Simulation summary

the gas-phase reaction RuH2(CO)4 → RuH(CO)4 + H by r2SCAN-D4//PBE0-D3(BJ) (remark: not checked against measurements) => BDE_298 293.5 kJ/mol
2H-moly disulfide (space group No. 194), Sn dopant on a Mo site by HSE => (0/-) acceptor level above the valence band 0.33 eV, (0/-) acceptor level below the conduction band 1.12 eV, (-/2-) double acceptor level above the valence band 0.95 eV, (-/2-) double acceptor level below the conduction band 0.50 eV
YF3(010), reaction Y(NMe2)* + 2 F* → Y vacancy + YF2(NMe2)(g) at a top Y atom (originally bonded to 8 F), 1.66 nm² cell by HSE06-D3(BJ)//r2SCAN+rVV10 (remark: not checked against measurements) => etch product desorption energy 5.94 eV
OH-terminated amorphous SiO2 (4.1 OH nm⁻²), MoF6 adsorbed on a full inhibitor layer of bis(dimethylamino)dimethylsilane (bound by SiMe2(NMe2)2 + H* → SiC4H12N* + C2H7N; 2.1 per nm²), 1.45 nm² periodic slab model by transition-state theory on r2SCAN+rVV10 (remark: not checked against measurements; one patch of a glass that a learned potential made; the slab has a lower form; with estimated vibrations) => activation energy for molecular desorption from the Arrhenius equation at 400 °C 0.49 eV, log₁₀ of the Arrhenius prefactor for desorption of the intact molecule, in s⁻¹, at 400 °C 15.3, lg(k_des/s⁻¹), molecular desorption, T = 250 °C 10.5, lg(k_des/s⁻¹), molecular desorption, T = 400 °C 11.6, lg(k_des/s⁻¹), molecular desorption, T = 550 °C 12.3
hydroxylated monoclinic HfO2(-111) slab carrying 2.3 bridging and 2.3 terminal OH groups per square nanometer, band of the O-H stretch of OH bonded to Hf and Zn (one mode per cell) at the reacting site after the step O-H* + ZnEt2 → O-ZnEt* + C2H6, slab model with a cell area of 1.3 nm² by rev-vdW-DF2 (remark: the product may have lower forms) => avg. bond length (stretching bonds) 0.974 angstrom
3-atom Ru cluster adsorbed on Cl-passivated Si(100)-2×1, one Cl bonded to every dimer atom, most stable isomer identified, with any surface reaction by GGA-PBEsol (remark: the same calculation in r2SCAN+rVV10 missed its lab check; an atom lies within the surface; it reacts with the surface, and a lower structure may well be missing) => Eb/n relative to isolated adatoms (positive = attractive) 1.07 eV, E_f/atom, referenced to the bulk metal 0.92 eV, average energy per atom needed to remove all atoms of the cluster from the surface to vacuum as free atoms 6.84 eV
metallic silver (space group No. 225), B interstitial migration, path: the lowest for long-range travel by r²SCAN (remark: the same calculation in PBEsol missed its lab check) => lowest principal value of the migration dipole tensor, P_saddle − ⟨P_ground⟩ with the ground state averaged over its orientations (positive when it dilates the lattice) -3.1 eV, intermediate principal value of the saddle-point elastic dipole tensor relative to the orientation-averaged ground state (positive = expansive) -1.3 eV, largest principal value of the saddle-point elastic dipole tensor relative to the orientationally averaged ground-state dipole tensor (positive for lattice expansion) 11.3 eV
nickel monoaluminide (space group No. 221), isolated [110] nanowire with a diameter of 0.47 nm, made, 6 atoms/cell, cell formula Al3Ni3 by r²SCAN (remark: this method missed its lab check on elements' work functions; magnetic here, unlike the bulk, perhaps spuriously) => work function 4.12 eV
amorphous In-Ga-Zn oxide (In:Ga:Zn = 1:3:6), Ga atom (with a share of the trapped electrons; neighbours O at 1.82, 1.85 and 1.91 Å; nearest metal Zn at 2.59 Å; 1.65 Å from the defect) at an O vacancy (charge 0; the missing O was bonded to 2 Ga and 2 Zn; nearest metals Ga at 1.4 Å, Ga at 1.6 Å, Zn at 2.1 Å, Zn at 2.5 Å and Zn at 3.3 Å) by r²SCAN (remark: a learned potential made the glass) => gain ΔNs in sphere-integrated s-state occupation, referenced to the same atom in the defect-free system 0.06
the gas-phase dissociative ionization e⁻ + InMe(CF3) → InMe + CF3⁺ + 2 e⁻ by PBE0-D3(BJ)//ωB97X-D3(BJ) (remark: not checked against measurements) => thermochemical threshold Eth(0 K) 10.22 eV
InSb (space group F-43m), C on Sb's site at the intrinsic stacking fault on (111), charge -1, relative to its site in the bulk on the polar fault's lower-energy side by HSE06 on r2SCAN geometries (VASP) (remark: not checked against measurements; the reference site may not be converged; uncertain by about 0.005 eV from the potential step across the fault) => site energy E_site in hexagonal (ABA) stacking at a distance of 0.5 Å from the central plane of the fault in the anion-face direction 0.047 eV, site energy at 3.3 Å from the fault center toward the cation face (hexagonal stacking) 0.041 eV, site energy E_site in cubic (ABC) stacking at a distance of 4.3 Å from the central plane of the fault in the anion-face direction 0.021 eV
N on O's site in amorphous Ga-Zn oxide (Ga:Zn = 1:5), at an O site originally bonded to Ga at 1.82 Å, Zn at 1.94 Å, Zn at 2.07 Å, Zn at 2.11 Å by HISS (remark: a learned potential made the glass; not checked against measurements, and a related check on crystals missed; a single hole may be bound too weakly; one site in one model; includes a lasting rearrangement of the glass) => (+/0) donor level below the conduction band 1.19 eV, (0/-) acceptor level below the conduction band 1.61 eV, (+/0) donor level above the valence band 2.27 eV, (0/-) acceptor level above the valence band 1.85 eV
gaseous MoCl(CO)3⁺, triplet, cation of: tricarbonylchloromolybdenum by ωB97X-D3(BJ) => zero-point energy EZP 0.685 eV, lowest vibrational frequency in the harmonic approximation 50 1/cm, highest vibrational frequency in the harmonic approximation 2287 1/cm
adsorbate-free Ru (0001) facet, S atom (bonded to 2 H, and to 2 Ru of the surface) of intact adsorbed H2S, coverage = 0.99/nm2 by r2SCAN ΔSCF on r2SCAN+rVV10 geometries (remark: at best metastable, as a reacted form is lower) => Fermi-referenced S 2p3/2 XPS binding energy calibrated to a single measured peak 164.23 eV
surface reaction N2H4(ads) + O(ads) → NH2NH(ads) + OH(ads) on Mo(321) by r2SCAN+rVV10//rev-vdW-DF2 (remark: the same calculation in rev-vdW-DF2 missed its lab check; the barrier may be too low, as DFT didn't follow the whole path) => transition-state energy relative to the separately adsorbed reactants 0.51 eV
bare (111) face of copper, reaction Hf(NO3)4 → HfN4O12* (with its ring open) at a full inhibitor layer of acetic acid (bound by AcOH → C2H3O2* + ½ H2; 6.7 per nm²), less one molecule per cell,, 1.48 nm² periodic slab model by r2SCAN+rVV10 (remark: the inhibitors move aside, over an unknown barrier) => d(N–O) of the reacting pair at the TS 1.71 angstrom, d(N–Cu) of the reacting pair at the TS 2.03 angstrom, d(O–Cu) of the reacting pair at the TS 2.02 angstrom
TiO2 (rutile), P42/mnm film in (001) orientation, strained 0% along both in-plane directions by DD-PBE0 on r2SCAN+rVV10 geometries (remark: not checked against measurements) => computed band gap 3.00 eV
In(NMe2)3 adsorbed on hydroxylated wurtzite ZnO(10-10), with 3.0 terminal OH, 3.0 bridging OH and 3.0 H2O per nm², coverage 0.75 per nm², reacted: InC6H20N3O (with H2O from the surface, on O and Zn) by RPBE-D3//r2SCAN+rVV10 (remark: not checked against measurements; counts from the monomer, though the vapour can be largely dimers; other products may be lower) => reactive adsorption energy from the gas (negative if exothermic) -2.21 eV
OSG (SiCOH) with a Si-CH2-Si to Si-O-Si ratio of 1:3 (Si32C16O48H32 cell), reaction Si-O + H2 → Si-H + H-O of one molecule with one Si-O bond, min. found across such bonds by rev-vdW-DF2 on r2SCAN+rVV10 geometries (remark: the same calculation in r2SCAN+rVV10 missed its lab check on reaction energies; the glass is a bond-switching model) => energy of reaction from the separated gas molecule and glass, negative when energetically favored 0.74 eV
gaseous Ga(MeCp), name: (methylcyclopentadienyl)gallium by ωB97M-V without VV10//ωB97X-D3(BJ) (remark: not checked against measurements) => average static electronic dipole polarizability 14.9 Å³
parallel-aligned BN homobilayer undergoing in-plane interlayer translation from Ab Bc to Ab Ca registry, with +4% biaxial strain applied, stacking notation starts at the bottom, capitals mark anions by optB86b-vdW (remark: the same calculation in r2SCAN+rVV10 missed its lab check; sensitive to the choice of valence shells) => Frenkel–Kontorova width of a shear-type domain wall 6.21 nm
CCHC(ads) → CHC(ads) + C(ads) on Ni(111) by rev-vdW-DF2 => TS bond distance of the cleaving C–C bond 2.03 angstrom, absolute value of the transition-state imaginary frequency, frozen slab 194 1/cm, net Bader charge of the adsorbate at the transition state -0.96 e, zero-point vibrational energy correction to the forward reaction barrier -0.07 eV
SiHN(C(CH3)(NCH(CH3)2))(CH(CH3)2) adsorbed on Ni/Si-terminated NiSi(010) (axes b < a < c) by rev-vdW-DF2 => d(Si–H) in the adsorbate 1.50 angstrom
a-InZnO (In:Zn = 1:1), O atom (bonded to 3 In; 3.44 Å from the defect) at an O vacancy (charge +2; the missing O was bonded to 3 In and 1 Zn; nearest metals Zn at 2.1 Å, In at 2.2 Å, In at 2.5 Å, In at 2.7 Å and Zn at 3.4 Å) by HSE06 on r2SCAN geometries (remark: such values missed their lab check; a learned potential made the glass) => ¹⁷O quadrupole coupling constant (C_Q) -2.86 MHz